{"compound": "LiNiGe", "space_group": "P4/nmm", "system": "no spin", "method": "PBE", "crystallographic density Dx [g/cm3]": 4.96, "cohesive energy of the solid [eV per atom]": 3.71, "electronic DOS g(EF) [per eV per atom]": 0.43}
{"compound": "B2 Cd5 Ti2 Zn2", "space_group": "P-6m2, No. 187", "method": "r2SCAN", "crystallographic density Dx [g/cm3]": 7.54, "energy relative to the most stable decomposition products [meV/atom]": 60, "cohesive energy of the solid [eV per atom]": 3.05, "electronic DOS g(EF) [per eV per atom]": 0.29}
{"compound": "Al1 Tc2 Ti1", "space_group": "Fm-3m, No. 225", "method": "r2SCAN", "crystallographic density Dx [g/cm3]": 7.83, "energy relative to the most stable decomposition products [meV/atom]": 113, "cohesive energy of the solid [eV per atom]": 5.61, "electronic DOS g(EF) [per eV per atom]": 1.19}
{"compound": "F6 Pt1 Ti1", "space_group": "R-3, No. 148", "method": "r2SCAN", "crystallographic density Dx [g/cm3]": 5.42, "energy relative to the most stable decomposition products [meV/atom]": 98, "cohesive energy of the solid [eV per atom]": 4.57}
{"compound": "As1 Mn2 Po1 Rb1", "space_group": "P4/nmm, No. 129", "method": "r2SCAN", "crystallographic density Dx [g/cm3]": 5.55, "energy relative to the most stable decomposition products [meV/atom]": 89, "cohesive energy of the solid [eV per atom]": 3.03, "electronic DOS g(EF) [per eV per atom]": 0.59}
{"compound": "O4 Sb1 Sc1", "space_group": "P2_1/c, No. 14", "method": "PBE", "crystallographic density Dx [g/cm3]": 5.23, "energy relative to the most stable decomposition products [meV/atom]": -114, "cohesive energy of the solid [eV per atom]": 5.50}
{"compound": "Cu3 K1 O4", "space_group": "Cmmm, No. 65", "method": "r2SCAN", "crystallographic density Dx [g/cm3]": 4.18, "cohesive energy of the solid [eV per atom]": 3.89}
{"compound": "Ag2 Ba1 Sn2", "space_group": "I4/mmm, No. 139", "method": "r2SCAN", "crystallographic density Dx [g/cm3]": 7.25, "cohesive energy of the solid [eV per atom]": 3.29, "electronic DOS g(EF) [per eV per atom]": 0.35, "experiment": "density 7.47 g/cm³ (ThCr2Si2 type, X-ray density, X-ray diffraction)"}
{"compound": "B1 C4 S1 Si4", "space_group": "P-3m1, No. 164", "method": "r2SCAN+rVV10", "crystallographic density Dx [g/cm3]": 3.04, "energy relative to the most stable decomposition products [meV/atom]": 23, "cohesive energy of the solid [eV per atom]": 6.28}
{"compound": "Cd1 F6 Pt1", "space_group": "R-3, No. 148", "method": "r2SCAN", "crystallographic density Dx [g/cm3]": 6.34, "energy relative to the most stable decomposition products [meV/atom]": -87, "cohesive energy of the solid [eV per atom]": 3.43, "experiment": "density 6.28 g/cm³ (LiSbF6 type, powder)"}
{"compound": "NiMn2P3O9F3", "space_group": "Cmc21", "method": "r2SCAN+rVV10", "crystallographic density Dx [g/cm3]": 3.66, "energy relative to the most stable decomposition products [meV/atom]": 18, "cohesive energy of the solid [eV per atom]": 5.19}
{"compound": "Ni9As", "space_group": "P-1", "method": "PBE", "crystallographic density Dx [g/cm3]": 8.99, "energy relative to the most stable decomposition products [meV/atom]": 30, "cohesive energy of the solid [eV per atom]": 4.63, "electronic DOS g(EF) [per eV per atom]": 1.81}
{"compound": "Cs1 S4 Sb2", "space_group": "P-1, No. 2", "method": "r2SCAN+rVV10", "crystallographic density Dx [g/cm3]": 4.25, "energy relative to the most stable decomposition products [meV/atom]": -13, "cohesive energy of the solid [eV per atom]": 3.32}
{"compound": "C1 Ce1 Lu2 Si2", "space_group": "P4/mmm, No. 123", "method": "r2SCAN", "crystallographic density Dx [g/cm3]": 7.41, "energy relative to the most stable decomposition products [meV/atom]": 135, "cohesive energy of the solid [eV per atom]": 5.51, "electronic DOS g(EF) [per eV per atom]": 0.63}
{"compound": "double perovskite NaBa2ReO6", "method": "PBE", "crystallographic density Dx [g/cm3]": 6.55, "energy relative to the most stable decomposition products [meV/atom]": -74, "cohesive energy of the solid [eV per atom]": 5.46}
{"compound": "Li3 O5 Ti2", "space_group": "C2/m, No. 12", "system": "nonmagnetic calculation", "method": "r2SCAN", "crystallographic density Dx [g/cm3]": 3.75, "cohesive energy of the solid [eV per atom]": 5.69, "electronic DOS g(EF) [per eV per atom]": 0.446}
{"compound": "Li4 O8 Si3", "space_group": "I-4, No. 82", "method": "r2SCAN", "crystallographic density Dx [g/cm3]": 2.63, "energy relative to the most stable decomposition products [meV/atom]": 64, "cohesive energy of the solid [eV per atom]": 5.60}
{"compound": "O6 Tl3 V1", "space_group": "Cm, No. 8", "method": "r2SCAN+rVV10", "crystallographic density Dx [g/cm3]": 7.22, "energy relative to the most stable decomposition products [meV/atom]": 189, "cohesive energy of the solid [eV per atom]": 4.20}
{"compound": "H6 Ir1 K2", "space_group": "Fm-3m, No. 225", "method": "r2SCAN", "crystallographic density Dx [g/cm3]": 3.35, "cohesive energy of the solid [eV per atom]": 2.77}
{"compound": "Ag3 K1 S4 Ti1", "space_group": "P-43m, No. 215", "method": "r2SCAN+rVV10", "crystallographic density Dx [g/cm3]": 3.90, "energy relative to the most stable decomposition products [meV/atom]": 9, "cohesive energy of the solid [eV per atom]": 3.92}
{"compound": "Ca1 Cl6 Cs2 Sn1", "space_group": "Fm-3m, No. 225", "method": "r2SCAN+rVV10", "crystallographic density Dx [g/cm3]": 3.25, "energy relative to the most stable decomposition products [meV/atom]": 30, "cohesive energy of the solid [eV per atom]": 3.69}
{"compound": "Mn2Co4InSb", "space_group": "P4/mmm", "method": "PBE", "crystallographic density Dx [g/cm3]": 9.01, "energy relative to the most stable decomposition products [meV/atom]": 19, "cohesive energy of the solid [eV per atom]": 4.14, "electronic DOS g(EF) [per eV per atom]": 0.37}
{"compound": "As1 Pd1 V1", "space_group": "Pnma, No. 62", "method": "r2SCAN", "crystallographic density Dx [g/cm3]": 8.32, "energy relative to the most stable decomposition products [meV/atom]": 58, "cohesive energy of the solid [eV per atom]": 4.33, "electronic DOS g(EF) [per eV per atom]": 0.27}
{"compound": "Zr6Ni7Al16", "space_group": "Fm-3m", "method": "r2SCAN", "crystallographic density Dx [g/cm3]": 5.32, "energy relative to the most stable decomposition products [meV/atom]": -29, "cohesive energy of the solid [eV per atom]": 4.96, "electronic DOS g(EF) [per eV per atom]": 0.43}
{"compound": "Be3 Co1 Tc2", "space_group": "P6_3/mmc, No. 194", "method": "r2SCAN", "crystallographic density Dx [g/cm3]": 7.80, "energy relative to the most stable decomposition products [meV/atom]": -22, "cohesive energy of the solid [eV per atom]": 5.11, "electronic DOS g(EF) [per eV per atom]": 0.48}
{"compound": "Co2 O5 P1", "space_group": "Imma, No. 74", "method": "r2SCAN+U", "crystallographic density Dx [g/cm3]": 4.42}
{"compound": "Cs1 Cu1 Se2 Te1 Zr1", "space_group": "Cmcm, No. 63", "method": "r2SCAN+rVV10", "crystallographic density Dx [g/cm3]": 5.46, "energy relative to the most stable decomposition products [meV/atom]": 22, "cohesive energy of the solid [eV per atom]": 4.34}
{"compound": "Au1 Ca1 Si1", "space_group": "P-6m2, No. 187", "method": "r2SCAN", "crystallographic density Dx [g/cm3]": 6.89, "energy relative to the most stable decomposition products [meV/atom]": 23, "cohesive energy of the solid [eV per atom]": 4.10, "electronic DOS g(EF) [per eV per atom]": 0.36}
{"compound": "Co1 H6 Na3", "space_group": "Fm-3m, No. 225", "method": "r2SCAN", "crystallographic density Dx [g/cm3]": 2.28, "energy relative to the most stable decomposition products [meV/atom]": 20, "cohesive energy of the solid [eV per atom]": 2.49}
{"compound": "YRuSb", "space_group": "F-43m", "method": "r2SCAN", "crystallographic density Dx [g/cm3]": 7.51, "energy relative to the most stable decomposition products [meV/atom]": 380, "cohesive energy of the solid [eV per atom]": 4.87, "electronic DOS g(EF) [per eV per atom]": 1.36}
{"compound": "Au1 Ge2 Ni1", "space_group": "P-3m1, No. 164", "method": "r2SCAN", "crystallographic density Dx [g/cm3]": 10.28, "energy relative to the most stable decomposition products [meV/atom]": 42, "cohesive energy of the solid [eV per atom]": 4.05, "electronic DOS g(EF) [per eV per atom]": 0.41}
{"compound": "F4 Mo1 Nb1 O2", "space_group": "C2/m, No. 12", "method": "r2SCAN+U", "crystallographic density Dx [g/cm3]": 3.80}